Q: What does DFT-LDA give for hexagonal Ti7Nb2 [P-6m2] (ε_[0001] = +1.6%, uniaxial)?
A: The density of states within about 0.2 eV of the Fermi level is 1.318 states/eV per atom.

Task: estimate the PET-OMat-S (machine-learned potential) result for orthorhombic ordered PtGe0.5Si0.5 [Pmm2].
Answer: formation energy -0.42 eV/atom